First-principles data

CaHg2Cd2S5 in Imm2, No. 44
functional: hybrid DFT (HSE06)
volumetric mass density: 5.134 g/cm³
mean NN distance: 2.576 angstrom
a-axis length: 4.234 angstrom
b lattice parameter: 4.236 angstrom
unit cell dimension c: 29.80 angstrom
average distance from the Ca site to its 4 nearest neighbors: 2.695 angstrom

Mg2CdZnS4 in R3m
functional: DFT (r2SCAN)
volumetric mass density: 4.104 g/cm³
mean NN distance: 2.598 angstrom
a-axis length: 3.698 angstrom
unit cell dimension c: 36.35 angstrom
average distance from the S site to its 6 nearest neighbors: 2.619 angstrom

Ba2YS3 in P-3m1, No. 164
functional: DFT (r2SCAN)
volumetric mass density: 4.532 g/cm³
mean NN distance: 2.977 angstrom
a-axis length: 4.232 angstrom
unit cell dimension c: 10.86 angstrom
average distance from the Ba site to its 6 nearest neighbors: 3.150 angstrom

calcium magnesium dioxide (CaMgO2) in P4/nmm, No. 129
functional: DFT (r2SCAN)
volumetric mass density: 3.164 g/cm³
mean NN distance: 2.029 angstrom
a-axis length: 3.737 angstrom
unit cell dimension c: 7.245 angstrom
average distance from the Ca site to its 14 nearest neighbors: 2.928 angstrom

ZnInGe in P4/nmm, No. 129
functional: DFT (PBEsol)
volumetric mass density: 7.034 g/cm³
mean NN distance: 2.731 angstrom
average distance from the Ge site to its 8 nearest neighbors: 2.795 angstrom

Mg4SSe3 in R3m
functional: DFT (r2SCAN)
volumetric mass density: 2.998 g/cm³
mean NN distance: 2.525 angstrom
a-axis length: 4.153 angstrom
unit cell dimension c: 40.74 angstrom
average distance from the Mg site to its 4 nearest neighbors: 2.545 angstrom

L12 Pt3Pb in Pm-3m, No. 221
functional: DFT (r2SCAN)
volumetric mass density: 19.19 g/cm³
mean NN distance: 2.894 angstrom
a-axis length: 4.093 angstrom
average distance from the Pb site to its 12 nearest neighbors: 2.894 angstrom
measured: a = 4.05 Å (AuCu3 I type (L1_2))

In2Ga3Sb5 in R3m, No. 160
functional: DFT (r2SCAN)
volumetric mass density: 5.542 g/cm³
mean NN distance: 2.700 angstrom
a-axis length: 4.457 angstrom
unit cell dimension c: 54.73 angstrom
average distance from the Sb site to its 4 nearest neighbors: 2.733 angstrom

Sc2InYN4 in P2/m, No. 10
functional: DFT (r2SCAN)
volumetric mass density: 5.771 g/cm³
mean NN distance: 2.292 angstrom
a-axis length: 5.665 angstrom
b lattice parameter: 3.297 angstrom
unit cell dimension c: 5.725 angstrom
conventional-cell β: 109.8 degrees

InGa3P3Bi in R3m, No. 160
functional: DFT (r2SCAN)
volumetric mass density: 5.340 g/cm³
mean NN distance: 2.436 angstrom
a-axis length: 4.086 angstrom
unit cell dimension c: 40.38 angstrom
average distance from the Bi site to its 4 nearest neighbors: 2.650 angstrom

Al6AsSb5 in P3m1, No. 156
functional: DFT (PBEsol)
volumetric mass density: 4.166 g/cm³
mean NN distance: 2.611 angstrom
a-axis length: 4.300 angstrom
unit cell dimension c: 21.05 angstrom
average distance from the Al site to its 4 nearest neighbors: 2.633 angstrom

cadmium monosulfide (CdS) in R3m, No. 160
functional: DFT (r2SCAN)
volumetric mass density: 4.723 g/cm³
mean NN distance: 2.545 angstrom
a-axis length: 4.163 angstrom
unit cell dimension c: 50.78 angstrom
average distance from the Cd site to its 4 nearest neighbors: 2.546 angstrom
measured: CdS (greenockite, hexagonal, P63mc): density = 4.82 g/cm³